Simulation summary

* Ta2NbWO8 [P-1]: PBEsol mean interatomic distance between tantalum and its 6 nearest neighbouring atoms 2.040 Å
* TaLiO$_{3}$ [C2/m]: PBEsol mean interatomic distance between tantalum and its 6 nearest neighbouring atoms 1.991 Å
* LuTaO4 [P2/c]: PBE mean interatomic distance between tantalum and its 6 nearest neighbouring atoms 2.023 Å
* TaDyO$_{4}$ [P2/c]: PBEsol (remark: not the ground state; doubtful: the cells may be in different spin or electronic states, so their differences needn't come from the stated change) mean interatomic distance between tantalum and its 6 nearest neighbouring atoms 2.013 Å